DFT results

Calculations on a Fe_{B} center in c-BAs (neutral charge state, 1 unpaired electron, defect concentration 1 × 10²⁰ cm⁻³) with HSE06 (partly with r²SCAN force constants) + T-matrix and Boltzmann transport (remark: the same calculation in r2SCAN missed its lab check; leaves out scattering by the defect's spin or reorientation; rough, as its spin state depends on the k-points) yield a mode-averaged phonon-defect scattering rate at 1.5 THz with only the interatomic force constants (IFCs) perturbed of 530 ns⁻¹, a mode-averaged phonon-defect scattering rate at 2 THz with only the interatomic force constants (IFCs) perturbed of 320 ns⁻¹, a mode-averaged phonon-defect scattering rate at 3 THz with only the interatomic force constants (IFCs) perturbed of 67 ns⁻¹, a mode-averaged phonon-defect scattering rate at 4 THz with only the interatomic force constants (IFCs) perturbed of 100 ns⁻¹, a mode-averaged phonon-defect scattering rate at 6 THz with only the interatomic force constants (IFCs) perturbed of 83 ns⁻¹ and a mode-averaged phonon-defect scattering rate at 8 THz with only the interatomic force constants (IFCs) perturbed of 73 ns⁻¹.

With transition-state theory on r²SCAN+rVV10, we obtain for the reaction HfCp(NMe2)3 → C11H22HfN3* + H* (by C-H scission; HfCp(NMe2)3 = (cyclopentadienyl)tris(dimethylamido)hafnium) at a full inhibitor layer of pyridine (bound by pyridine → C5H4N* + ½ H2; 4.7 per nm²), less one molecule per cell, on clean Cu(111) (cell footprint 1.48 nm², gas pressure set to 10 Pa) (remark: not checked against measurements; with estimated vibrations) an Arrhenius activation energy of the reaction from the adsorbed state at 250 °C of 1.41 eV, a log10 of the attempt frequency for reaction from the adsorbed state in s⁻¹ at 250 °C of 12.7, a log10 of the rate constant from the adsorbed state in s⁻¹ at 250 °C of -0.8 and a log10 γ (γ = reaction probability per collision) at 250 °C of -12.1.

With PBEsol ΔSCF on r²SCAN+rVV10 geometries, we obtain for a C atom (in C2H6AlCl; bonded to 3 H and Al, and to Ti of the surface; one of 2 alike) of reacted AlMe2Cl (inserted into a surface bond) on bare C54-phase TiSi2(001) (adsorption density 0.64 nm⁻²) (remark: its lab check passed, but had no case like this; the thin slab distorts; the surface is metastable, as it has a lower form; other products may be lower) a C 1s binding energy (referenced to the Fermi level, calibrated to one measured line) of 284.07 eV.

Calculations on the reaction Ge-H* + aniline → Ge-NHPh* + H2 on Si0.5Ge0.5(100), with OH on each dimer's Si and H on its Ge, on alternate sides of the row (in-plane cell area 1.22 nm²) with ωB97M-V//r²SCAN+rVV10 (remark: r2SCAN+rVV10 missed its lab check on barriers; one random arrangement of the alloy) yield an E_a from the adsorbed state of 1.82 eV and a transition-state energy referenced to the reactants at infinite separation of 1.03 eV.